With r2SCAN, we obtain for Er on Ga's site in zinc-blende GaSb (space group F-43m) (neutral, Er relaxed off the site, like an interstitial beside a vacancy) an interatomic distance between Er and the 7th nearest of the antimony atoms neighboring it or its starting position of 4.58 Å and an Er–Sb stretching force constant for the 7th nearest Sb among the neighbors of Er and of its initial site of 0.1 eV/Å².